Calculated properties

## MgScAlO$_4$(11-20) surface [R3m, #160], outermost layer MgScAlO$_4$, subsurface MgScAlO$_4$
DFT-r2SCAN results
surface energy: 1.41 J/m2

## Sr$_5$Nb$_5$O$_{17}$(010) surface [Pnnm, #58], outermost layer O, subsurface Sr
DFT-r2SCAN results
surface energy: 0.48 J/m2

## NbPt$_3$(001) surface [Pmmn, #59], outermost layer 2 Pt, subsurface NbPt
DFT-r2SCAN results
surface energy: 1.92 J/m2

## Sr₂CoMoO₆ (201̄) surface [C2/m, no. 12], terminated by a half-occupied layer of Co over O
r²SCAN+U results
surface energy: 1.15 J/m2